compound  space group  case  theory  remark  result
amorphous oxide with a metal composition of In:Ga:Zn = 2:3:1  -  O atom (bonded to 1 In and 2 Ga at 1.82 to 2.14 Å), undefected host, quenched structure no. 7  LAK on r2SCAN geometries  such values missed their lab check; a learned potential made the glass  C_Q (e²qQ/h) of ¹⁷O 3.78 MHz
diamond cubic silicon  Fd-3m  substitutional gold impurity complexed with a substitutional bismuth impurity, charge -1, spin 1/2, about C1 symmetry, nucleus: Si with 4 Si at 2.36 to 2.37 Å, 3.81 Å from the atom with the most spin, mean of 2 alike  HSE06  the isotropic part lacks core polarization  isotropic hyperfine constant a(²⁹Si) -27.0 MHz; anisotropic part b of the silicon-29 hyperfine interaction (where A∥ = a + 2b) -3.90 MHz
cubic CoSi2 (cobalt disilicide)  Fm-3m  interstitial boron atom, most stable site, B replaces Co and kicks it off its lattice site, B bonded to 8 Si, displaced Co off-lattice  r²SCAN  rough, from a coarse k-mesh  Ω_rel -1.9 Å³
hexagonal La2O3  P-3m1  Sb on La's site, net spin 1 μB at charge -1 and 0 μB at charge -2, in a metastable form at charge -1  HISS  one charge is never the lowest (negative U)  total mass-weighted distortion ΔQ (-1/-2) 3.73 amu^½ Å; maximum atomic displacement between charge states -1 and -2 0.22 Å
O vacancy near the o-Hf0.5Zr0.5O2(100)/a-Al2O3 interface  -  interface 2, 2.8 Å deep in orthorhombic Hf0.5Zr0.5O2, 2 bonds to Hf and 2 to Zr  HSE06  one site in one model  spin-only total magnetic moment of the supercell, charge state +1 1 μB; d_min(Hf-Zr) across the vacancy, q = +1 3.56 Å; Hirshfeld spin moment of the Zr atom carrying the most spin, charge state +1 0.32 μB
monoclinic HfO2  P21/c  S on O's site next to Sn on Hf's site, charge 0, on the O site with 3 Hf at 2.04 to 2.14 Å, atom: Sn with 5 O at 2.01 to 2.20 Å and 1 S at 2.31 Å, part of the defect  HSE06 ΔSCF on r2SCAN geometries  such values missed their lab check, which had only other elements  Sn 3d core-level binding energy shift relative to substitutional Sn on the Hf site in charge state 0 -0.25 eV
aqueous conversion of [MoO2(C6H4O2)(C6H5O2)(H2O)]⁻ (distorted octahedral, singlet, ligand bound by 3 phenolic O, protonated at phenolic O) to [MoO2(C6H4O2)(C6H5O2)]⁻ (trigonal bipyramidal, singlet, ligand bound by 3 phenolic O, protonated at phenolic O)  -  balanced by liquid water; ligand, in any protonation state: catecholate  LC-ωPBE-D3(BJ)/SMD//B3LYP-D4 with no outer waters  not checked against measurements  ΔG° at 25 °C -6.8 kJ mol⁻¹
amorphous oxide with a metal composition of In:Ga:Zn = 1:4:1  -  O atom (bonded to 3 Ga and 1 Zn; 2.84 Å from the defect) at an O vacancy holding one H (charge +1; as H on metal; the missing O was bonded to 2 Ga; nearest metals Ga at 1.8 Å, Ga at 2.4 Å, Zn at 2.7 Å, Ga at 2.9 Å and Zn at 3.0 Å)  r²SCAN  not checked against measurements; a learned potential made the glass; without the cell's charged background, about 0.2 eV higher per unit of positive charge; with the core hole its sign may differ  O 1s BE shift (initial state only) vs. mean O BE of the defect-free film -0.31 eV; O 1s binding energy shift without final-state effects, relative to the same atom in the absence of the defect 0.32 eV
hexagonal AlN (aluminum nitride)  P63mc  (10-10) cleavage through a layer of substitutional C on Al sites, wurtzite phase, C areal density 1.62 nm⁻², i.e. 1 per 4 in-plane primitive cells, no net charge, cleavage between atomic layers separated by 1.79 Å, mixed Al/N termination on each side  HSE06 on r2SCAN geometries  not checked against measurements; may depend on the slab's thickness  change in relaxed work of separation per C atom (bulk-to-surface segregation energy, negative if embrittling) -3.75 eV; relative change in relaxed cleavage energy compared with the pristine crystal -20.8 %; energy per unit cross-sectional area to cleave into two relaxed surfaces 3.70 J/m2
hydroxylated α-cristobalite SiO2(101) (single silanols, 4.9 OH/nm²)  -  band of the antisymmetric C-H stretch of CH3 bonded to Al (2 modes per cell) at the reacting site after the step O-SiMe3* + AlMe2(OiPr) → O-AlMe(OiPr)* + SiMe4 (earlier: SiMe3(NMe2) binds at O-H and loses NMe2 as HNMe2), A_cell = 1.6 nm²  r2SCAN+rVV10  such values missed their lab check in r2SCAN+rVV10; the product may have lower forms  intensity-weighted mean harmonic frequency 3077 1/cm; anharmonic frequency (Morse estimate) 2949 1/cm; harmonic frequency ω of the deuterated analog (D for H) 2274 1/cm
Ga dangling bond (backed by two As and one O) with Ge in place of the Ga near the interface of Al2O3 on cation-terminated In0.5Ga0.5As(001)  -  bottom cation-terminated (001) In0.5Ga0.5As/Al2O3 interface #2, site 0.3 Å into In0.5Ga0.5As  HSE06  one site in one model; the defect moves or rebonds away from this site  spin-only total magnetic moment of the supercell, charge state +2 0.00 μB; shortest bond length of the Ge atom, to O, charge state +2 1.775 Å; IAO partial charge on Ge (charge state +2) 0.92 e
bare Al(111) surface  -  surface Al atom (bonded to 8 Al, and to Si of the adsorbate; 0.1 Å above the adsorbate-free surface's top heavy atom; one of 2 alike) beside the adsorbed product of the step SiH2Cl* → SiH2* + Cl* (earlier: SiH2Cl2 dissociates at its bond to Cl), at a coverage of 0.91/nm²  r2SCAN ΔSCF on r2SCAN+rVV10 geometries  its lab check passed, but had no case like this; the product may have lower forms  BE(Al 2p3/2) relative to the Fermi edge with single-line experimental calibration 72.52 eV; Al 2p3/2 CLS relative to the substrate component -0.13 eV; initial-state term of ΔEB(Al 2p3/2) relative to the substrate line -0.16 eV; Al 2p3/2 XPS shift due to final-state effects, measured from the substrate's own peak 0.03 eV
the aqueous cleavage of the Si-O bond of Si(OSiH3)F2-OSiH3 (a cluster model of SiO2) by water  -  4 further explicit waters, in pure water, associative path  ωB97M-V/C-PCM//B3LYP-D4  this method missed its lab check  G(reactant complex) − G(separated reactants) at 25 °C 33.5 kJ mol⁻¹; ΔG of TS1 for Si-O bond formation at 25 °C with respect to the separate reactants 48.0 kJ mol⁻¹; relative free energy ΔG of the adduct IM1 at 25 °C (separated reactants taken as zero) 37.4 kJ mol⁻¹; G_rel of the 2nd TS (H transfer, 25 °C, reference: reactants at infinite separation) 46.2 kJ mol⁻¹; ΔG(IM2) relative to isolated reactants (adduct, T = 25 °C) 42.1 kJ mol⁻¹; ΔG‡ of TS3 (step with 2 H transfers) with respect to the separated reactants at 25 °C 55.1 kJ mol⁻¹
a shorted capacitor of tetragonal (P4mm) PbZr0.5Ti0.5O3 (001) between Ag(001) electrodes  -  16 cation planes thick, ending in (Zr,Ti)O2 below and PbO above, ordered alloy, fcc Ag strained to fit the film, single domain, at the top electrode  r2SCAN+rVV10  this method missed its lab check; sensitive to the k-mesh; an interface reacted; includes any change in the interface's bonding  Φn(P away from electrode) − Φn(P toward electrode) 0.27 eV; effective charge-screening length l_eff 0.016 Å
diffusion of the pair of substitutional Ta and a vacancy on Al sites along the Σ3 (112)[1-10] symmetric tilt grain boundary in L12 Al3Sc  -  -  r²SCAN  not checked against measurements  activation energy for migration along [1-10] 2.80 eV; activation energy for migration along [11-1] 2.72 eV; migration barrier along the easiest direction, referenced to bulk 1.15 eV; migration barrier in the easiest direction minus the bulk's, plus the segregation energy -0.61 eV
reaction Ir(C2H4)2Cp(g) + 5/2 CH3OH(g) → Ir(s) + 9/2 C2H4(g) + 5/2 HCHO(g)  -  -  ωB97M-V with measured sublimation enthalpies  this method missed its lab check  enthalpy change of the reaction at 298 K 2.52 eV